DFT results

4H-silicon carbide, Si-site vacancy adjacent to a C-site vacancy, 4H polytype, charge -3, spin 1/2, on the hexagonal site of C and the quasi-cubic site of Si, about Cs symmetry, nucleus: C with 4 Si at 1.87 to 1.91 Å, 1.87 Å from the atom with the most spin by HSE06 → ¹³C isotropic hyperfine parameter a_iso 9.69 MHz, b(¹³C) (where A∥ = a + 2b) 3.29 MHz, Voronoi spin population of the atom 0.033 electrons, Ns↑ − Ns↓ in the atom's PAW sphere 0.002 electrons, p contribution to the site's PAW-sphere spin magnetisation 0.012 electrons
monoclinic HfO2(001) after amination, with bridge-bonded NH2 at 3.8 nm⁻² and bridge-bonded OH at 3.8 nm⁻², C atom (in C2H3O2; bonded to 3 H and C) of reacted acetic acid (split into C2H3O2 (on Hf) and H (on N)), surface coverage 0.95 nm⁻² by r2SCAN ΔSCF on r2SCAN+rVV10 geometries (remark: not checked against measurements; the surface is metastable, as it has a lower form; other products may be lower) → ΔBE(C 1s) vs. C bonded to 3 H and C in AcOH(g) -1.89 eV, initial-state contribution to the C 1s core-level shift relative to C bonded to 3 H and C in gas-phase AcOH -0.52 eV, core-hole screening contribution to the C 1s binding energy shift with respect to C bound to 3 H and another C in gaseous AcOH -1.37 eV
the reaction cyclo[C(CHCH)CHCHCHCHCH]* + O* → cyclo[C(CHC)CHCHCHCHCH]* + OH* on Mo(111) by harmonic transition-state theory on RPBE//rev-vdW-DF2 → log10 of the forward reaction rate per site in s⁻¹ at unit coverages and 200 °C 9.2, log10 of the forward reaction rate per site in s⁻¹ at unit coverages and 300 °C 10.0, log10 of the forward reaction rate per site in s⁻¹ at unit coverages and 400 °C 10.5, base-10 logarithm of the per-site reverse rate constant in s⁻¹ at 300 °C and unit coverages 8.1
HN(CH3)2 adsorbed on the Ru(0001) surface by r2SCAN+rVV10//rev-vdW-DF2 (remark: the same calculation in rev-vdW-DF2 missed its lab check on binding energies) → harmonic Gibbs free energy of adsorption at 10 Pa and 200 °C -0.32 eV, harmonic Gibbs free energy of adsorption at 10 Pa and 300 °C -0.06 eV, harmonic Gibbs free energy of adsorption at 10 Pa and 400 °C 0.19 eV
gas-phase reaction IrCp(CO)2 + NH3 → Ir(NH2)(CO)2 + CpH by PBE0-D3(BJ) (remark: not checked against measurements; the saddle lies below the separated products; the barrier from the reactants' complex may be much higher) → one-step enthalpic barrier at 298 K, measured from the isolated reactants 109.7 kJ/mol, entropy of activation at 298 K and 1 bar (elementary step, from separated reactants) -154 J/(mol K)
a-SiO2 with OH coverage of 4.1 nm⁻², adsorbed product of the step O-H* + SiH2I2 → O-SiH2I* + HI, surface coverage 0.69 nm⁻² by r2SCAN on r2SCAN+rVV10 geometries (remark: one small patch, and a learned potential made the glass; the surface is metastable, as it has a lower form; the product may have lower forms) → ΔE_vac (adsorbate-covered minus adsorbate-free surface) 0.09 eV
amorphous indium gallium oxide (In:Ga = 1:1 in atomic ratio) with interstitial chlorine, site that at charge -1 holds Cl as chloride bridging one Ga cation at 2.52 Å and two In cations at 2.70 and 2.80 Å, Fermi energy at the conduction band bottom, half of one Cl2 molecule as reference by HSE06 (relaxed in HSE06) (remark: a learned potential made the glass; not checked against measurements; one site in one model) → formation energy in charge state -1 0.51 eV
Hf2Cd (space group I4/mmm, #139), cell and coordinates from the r²SCAN meta-GGA by r2SCAN+SOC + Boltzmann transport with a constant mean free path (remark: not checked against measurements) → transverse orbital magnetoresistance Δρ/ρ at Bλ = 100 T nm (averaged over three axes) 1.5 %, transverse orbital magnetoresistance Δρ/ρ at Bλ = 1000 T nm (averaged over three axes) 58 %, longitudinal orbital magnetoresistance Δρ/ρ at Bℓ = 100 T nm, averaged over three axes 0.75 %, longitudinal orbital magnetoresistance Δρ/ρ at Bℓ = 1000 T nm, averaged over three axes 14 %
O vacancy near the interface of a-Al2O3 on In2O3(001) in the bixbyite (Ia-3) structure, 5.2 Å into the amorphous Al2O3 from interface 1, at a site bonded to 3 Al, Fermi level at the VBM of bixbyite In2O3, against O2 molecules by HSE06 (remark: one site in one model; not checked against measurements) → defect formation energy in charge state 0 6.76 eV
polar orthorhombic (Pca21) ZrO2 with Lu on 12.5% of the cation sites and Nb on 12.5% of the cation sites, stress-free, one quasi-random Zr24Lu4Nb4O64 cell, uniform polarization reversal with the polar and spacer layers swapping roles by HSE06 on r2SCAN+rVV10 geometries (remark: another path to the same state is lower) → calculated energy band gap (at the transition state) 5.11 eV
copper (space group Fm-3m, #225), (111) cleavage through a layer of substitutional Pd on Cu sites, 4.52 Pd atoms/nm² (1 per 4 primitive in-plane cells), charge-neutral supercell, cleavage plane between atomic layers 2.06 Å apart, Pd in the crystal prior to cleavage by r2SCAN → Bader charge on Pd -0.42 e, minimum Pd-Cu distance 2.527 angstrom, elongation along the sheet normal 0.10 angstrom
BaNb7O9 (space group P4/mmm, #123), cell and coordinates from the r²SCAN meta-GGA by r2SCAN+SOC → G/A (ballistic) across (001) 0.123 ×10¹⁵ S/m², G/A (ballistic) across (100) 0.333 ×10¹⁵ S/m², G/A (ballistic) across (110) 0.317 ×10¹⁵ S/m², G/A (ballistic) across (101) 0.317 ×10¹⁵ S/m², G/A (ballistic) across (111) 0.311 ×10¹⁵ S/m²